When hcp lithium metal is calculated with GGA-PBE, the unit cell dimension a is 3.049 Å, the lattice parameter c is 4.996 Å, the density ρ is 0.573 g cm⁻³, the avg. NN distance rNN is 3.049 Å and the average distance from Li to its 12 nearest neighbors is 3.053 Å. When it is measured, a = 3.111 Å (alpha, hcp (Mg type), below 72 K) and the density is 0.544 g/cm³ (hcp, 78 K, X-ray diffraction).
When the (010) surface of Ta2WMo2 [Fmmm] (9.1 Å film) is calculated with r²SCAN, the D(E) averaged from about 0.2 eV below to about 0.2 eV above EF is 0.717 states/eV per atom.
When the potassium tin chloride KSn2Cl5 [Fmmm, No. 69] is calculated with B3LYP, the calculated widest gap in the density of states around EF is 4.353 eV and the calculated HOMO-LUMO gap is 4.353 eV.
When HfTiGeSi3 [C2, No. 5] is calculated with GGA-PBE (remark: doubtful: it includes the strain energy of another functional's geometry), the enthalpy of formation is -0.5 eV per atom.
When a (001)-oriented surface of lanthanum manganese silicide LaMnSi2 [Cmcm, No. 63] (8.0 Å film) is calculated with PET-OMat-S (machine-learned potential), the E_surf is 1.3 J/m2.
We ran MACE-MPA-0 (machine-learned potential) on the v_Rb× defect in cesium rubidium hydride CsRb3H4 [Pm-3m, No. 221] (32-atom cell, from the pure elements) and found that its energy of formation is 1.1 eV.
We ran PW91 on the P_S defect (site 2 of 3) in wurtzite-stannite copper cadmium germanium sulfide [Pmn2_1, No. 31] (1 in 16) (remark: doubtful: it includes the strain energy of another functional's geometry) and found that its substitution energy is 1.3 eV.
When a sheet of Bi3SbSe6 is calculated with PBEsol+D3(BJ) (remark: doubtful), the electron affinity χ is 5.2 eV.
We ran GGA-PBE on In4AlAs5 [R3m] and found that its unit cell dimension a is 4.313 Å, its lattice parameter c is 52.80 Å, its density ρ is 5.042 g cm⁻³, its avg. NN distance rNN is 2.614 Å and its shortest interatomic distance is 2.478 Å.
When Cd2Al3GaSe8 [C2] is calculated with TPSS (remark: doubtful: it includes the strain energy of another functional's geometry), the enthalpy of mixing ΔH_mix from the I-4 end members CdGa2Se4 and CdAl2Se4 is 0.213 meV atom⁻¹.
We ran LDA (VWN) on a sheet of 3R-MoS2 [R3m] (3 layers) and found that its hole effective mass (harmonic mean over directions) is 0.751 mₑ.
When the indium aluminum oxide InAlO3 [R32, No. 155] is calculated with GGA-PBEsol, the mean atomic volume is 11 Å^3/atom.
We ran HSEsol on 2H delafossite silver cobalt oxide (11-20) (7.2 Å film) and found that its calculated energy gap is 1.9 eV.
When Pb4TeSSe2 (100) [I4/mmm, No. 139] (9.2 Å film) is calculated with GGA-PBEsol, the ionisation energy is 4.2 eV.
We ran DFT-LDA on the Si_N defect (site 3 of 4) in gallium aluminum nitride Ga3AlN4 [Pm, No. 6] (1 in 16) (remark: doubtful: the moment doesn't fit the electron count, so bands are partly filled on this k-mesh) and found that its total spin moment per cell is 0.730 μB and its maximum atom-resolved spin moment is 0.121 μB.
We ran PET-MAD-S 1.6 (machine-learned potential) on fcc palladium (110) (4.1 Å film) and found that its E_surf is 1.9 J/m2. Experiment gives Pd (fcc, Fm-3m) a mean surface energy of 2.1 J/m².
We ran GGA-PBEsol on Mg substituting for Sn (site 5 of 6) in Sn6Ge3Si5 [P1] (1 in 12) (remark: doubtful: it includes the strain energy of another functional's geometry) and found that its substitution energy is 0.6 eV.
When a sheet of MgCdI3Cl is calculated with HSE06@PBE, the electron affinity χ is 3.6 eV.
We ran PBEsol+D3(BJ) on a (100)-oriented surface of calcium beryllium germanide CaBe2Ge2 [P4/nmm, No. 129] (6.0 Å film) (remark: doubtful: it includes the strain energy of another functional's geometry) and found that its E_surf is 1.5 J/m2.
When the Nb_Hf defect in scheelite-type hafnium germanate (1 in 4) is calculated with GGA-PBE, the calculated widest gap in the density of states around EF is 2.755 eV and the calculated HOMO-LUMO gap is 0.746 eV.
When Al4P3As (11-20) [R3m, No. 160] (5.9 Å film) is calculated with HSE, the electron affinity χ is 5.0 eV.
When Si2CGe (10-10) [P6_3mc, No. 186] (14.7 Å film) is calculated with GGA-PBEsol, the E_surf is 0.3 J/m2.
We ran GGA-PBEsol on the Sb_Cu× defect (site 1 of 2) in famatinite-type Cu3SbSe4 (32-atom cell) and found that its D(E) averaged from about 0.4 eV below to about 0.4 eV above EF is 0.404 states/eV per atom.
We ran GGA-PBEsol on a (010)-oriented surface of palladium nickel germanide PdNiGe2 [P2_1/m, No. 11] (5.3 Å film) and found that its calculated energy gap is 0.0 eV.